Calculated properties

With r²SCAN, we obtain for LaYAg2 (space group P4/mmm) a wavelength of the reflectance dip of 510 nm and a R at the reflectance dip of 38 %.
Calculations on monoclinic CeCoPa2O8 (space group #10) with r²SCAN+U yield an electron DOS effective mass of 19 m_e, an effective density of states in the conduction band at room temperature of 2.1e+21 cm^-3, an energy separation to the next conduction band of the same spin of 0.00 eV, an effective hole mass of 7.3 m_e, a m_dh* of 6.7 m_e and a N_v at room temperature of 4.4e+20 cm^-3.
With r²SCAN, we obtain for orthorhombic Hf2C (space group #62) a (ρλ)_max (worst transport axis) of 29.2 ×10⁻¹⁶ Ω m².
With r²SCAN, we obtain for trigonal KPaV2O8 (space group #164) an elastic modulus c11 of 85.4 GPa, an elastic modulus c12 of 38.3 GPa, an elastic modulus c13 of 8.7 GPa, an elastic modulus c33 of 32.6 GPa, an elastic modulus c44 of 11.2 GPa and an elastic modulus c14 of 5.0 GPa.
Calculations on tetragonal Ca2Au3GaGe4 (space group #115) with r²SCAN yield a calculated energy band gap of 0.00 eV.
With r²SCAN, we obtain for orthorhombic Zr4IrZn3 (space group #47) a Bader partial charge averaged over Zr sites of 1.30 e, a Bader partial charge averaged over Ir sites of -2.21 e and a Bader partial charge averaged over Zn sites of -1.00 e.
Calculations on monoclinic AgCuRe2O8 (space group #12) with r²SCAN+rVV10 yield a calculated minimum vertical gap between the valence and conduction bands of 1.28 eV and a calculated band gap with SOC of 1.12 eV.
Calculations on Mg5ZrPd6 (space group Immm) with r²SCAN yield an elastic modulus c11 of 171 GPa, an elastic modulus c12 of 93.5 GPa, an elastic modulus c13 of 58.9 GPa, an elastic modulus c22 of 131 GPa, an elastic modulus c23 of 96.3 GPa and an elastic modulus c33 of 170 GPa.
With r²SCAN, we obtain for orthorhombic La4RhSi3 (space group #25) a DOS at E_F of 0.75 per eV per atom.
Calculations on CuInHfTe3 (space group Pnma) with r²SCAN+rVV10 yield a minimum Cu–Te interatomic distance of 2.63 Å, a minimum Hf–Te interatomic distance of 2.79 Å and a minimum In–Te interatomic distance of 3.29 Å.
Calculations on BiSc2OsO8 (space group Cmmm) with r²SCAN yield a magnetic moment per atom of 0.00 μB/atom.
With r²SCAN, we obtain for CaAu2InAl (space group P4/nmm) a lightness (L*) of 88, an a* value of -4, a b* value of 6 and a chroma C* of 7.
Calculations on Y3Mg2Ir2PtZn (space group Amm2) with r²SCAN yield an atomic volume of 20.1 Å^3/atom.
With r²SCAN, we obtain for tetragonal Cu3CrS4 (space group #121) an atomic volume of 17.6 Å^3/atom.
Calculations on monoclinic Na3La2CeTe6 (space group #12) with r²SCAN+rVV10 yield a minimum Ce–Te interatomic distance of 3.20 Å, a minimum La–Te interatomic distance of 3.22 Å and a minimum Na–Te interatomic distance of 3.25 Å.
Calculations on YAu3 (space group Pmmn) with r²SCAN yield a bulk elastic modulus of 112 GPa.
With r²SCAN+U+rVV10 shifted to the HSE06 gap, we obtain for hexagonal TiH2Br3 (space group #194) an ordinary-ray index of refraction at a wavelength of 589 nm of 1.94 and a refractive index n_c at 589 nm of 2.14.
With r²SCAN+U, we obtain for rhombohedral Ni2FeSnO6 (space group #146) a Sn 5p PDOS per atom integrated over occupied states of 0.9, a Sn 5p-band center vs. E_F (occupied states) of -4.82 eV, an O 2p PDOS per atom integrated over occupied states of 5.1 and an O 2p-band center vs. E_F (occupied states) of -3.39 eV.
With r²SCAN, we obtain for monoclinic SrY2Si3O10 (space group #11) a formation energy of -3.43 eV/atom.
With r²SCAN, we obtain for orthorhombic YPd6Cu5 (space group #65) an ε_1 at 633 nm of -0.35 and an imaginary part of the relative permittivity at 633 nm of 20.
Calculations on BaSrBiO4 (space group I4mm) with r²SCAN yield a minimum Bi–O interatomic distance of 2.16 Å, a minimum Sr–O interatomic distance of 2.41 Å and a minimum Ba–O interatomic distance of 2.44 Å.
Calculations on monoclinic Tl2ZnBr4 (space group #11) with HSE06 yield a calculated minimum vertical gap between the valence and conduction bands of 4.27 eV, a calculated band gap with SOC of 3.80 eV and a calculated smallest direct gap including spin–orbit coupling (SOC) of 3.90 eV.
Calculations on CaPt3Sn2 (space group P6/mmm) with r²SCAN yield a spectral extent of optical hyperbolicity of 0.00 eV and a mean imaginary part of the interband dielectric function from 800 to 2500 nm of 24.
With r²SCAN, we obtain for rhombohedral Zr2MnAl3 (space group #166) a V_zz at the Zr nucleus of 0.86 ×10²¹ V/m², a η of the EFG at Zr of 0.11, a Zr quadrupolar coupling magnitude of 3.66 MHz, a highest Zr NQR frequency of 1.10 MHz, a V_zz at the Mn nucleus of 0.77 ×10²¹ V/m² and a η of the EFG at Mn of 0.50.